Q: What does PBEsol give for ScTaO4 in P-4m2 (at the lattice parameters of AlTaO4)?
A: The theoretical band gap is 2.49 eV.

Task: estimate the PBEsol result for Ag4Pd in Ccce (at the lattice parameters of Ag4In).
Answer: density of states N(E) averaged over approximately EF ± 0.2 eV 0.316 states/eV per atom

Q: What does PBEsol give for GaAlSb2 in P-4m2?
A: The harmonic average of the effective mass of holes over crystal directions is 0.092 m0, the Voigt–Reuss–Hill shear modulus is 29.99 GPa, the isotropic Young's modulus in the Voigt–Reuss–Hill (VRH) scheme is 75.71 GPa, the C11 is 98.64 GPa and the C12 is 21.79 GPa.

Task: estimate the rev-vdW-DF2 result for SbBN2 in P-6m2.
Answer: mean atomic volume 12.1 Å³/atom

Task: estimate the LDA result for TiAs in Fm-3m.
Answer: compression modulus 137 GPa

Task: estimate the optB86b-vdW result for HfPtS4 in P2/m.
Answer: theoretical smallest direct gap 0.966 eV

Task: estimate the PBEsol result for TaW2 in Fmmm (-1% uniaxial strain along [100]).
Answer: density of states N(E) averaged over approximately EF ± 0.2 eV 0.437 states/eV per atom, average Fermi velocity 8.026 10⁵ m/s, elastic strain energy 1.926 meV/atom and uniaxial normal stress (compression negative) -3.671 GPa

Task: estimate the PBEsol result for CoNiCu in C2.
Answer: unit-cell parameter a 4.279 Å, lattice parameter b 7.427 Å, unit cell dimension c 4.274 Å, crystal density 9.380 g/cm³, mean nearest-neighbour distance 2.440 Å and lattice angle β of the conventional cell 109.2 degrees

Q: What does MACE-MPA-0 (machine-learned potential) give for Ag2TaNbS6 in Pmc21?
A: The lowest zone-center optical phonon frequency (negative if imaginary) is 17.40 cm-1.

Task: estimate the PBE result for 3R-AgAlO2.
Answer: lowest zone-center optical phonon frequency (negative if imaginary) 98.02 cm-1, average high-frequency dielectric constant 5.801, isotropically averaged refractive index n(λ → ∞) 2.409 and birefringence n∥ − n⊥ relative to the optic axis -0.088

Task: estimate the SevenNet-l3i5 (machine-learned potential) result for Ta4V2C3N3 in P-62m.
Answer: lowest zone-center optical phonon frequency (negative if imaginary) 118.0 cm-1

Task: estimate the LDA result for Al2SiO5 in Cmcm (remark: doubtful: it includes the strain energy of another functional's geometry).
Answer: formation energy from the elements -3.21 eV atom⁻¹
As measured, Al2SiO5 (sillimanite, Pnma) has a formation enthalpy of -2586.1 kJ/mol, or -3.3504 eV/atom (298.15 K).